Calculated properties

compound  space group  theory  remark  result
tetragonal ordered Hf0.75Ti0.25O2  I-42m, tetragonal  DD-r2SCANH with spin-orbit coupling  -  difference between the lowest direct and fundamental band gaps (E_dir − Eg) in DD-r2SCANH 0.17 eV
TiV(BO3)2  R-3  HSE06 hybrid DFT  -  maximum on-site magnetic moment 2.28 μB; magnetisation μ0M 0.00 T; E(lowest non-FM order) − E(FM) -2 meV per magnetic atom
monoclinic Sr2HoTaO6  P2_1/c, monoclinic  HSE06 hybrid DFT  4f levels left out  calculated minimum direct band gap 5.56 eV
La2MgMnO6  R-3  r2SCAN+U  -  calculated density 6.45 g/cm^3; decomposition energy (negative if stable) -79 meV atom⁻¹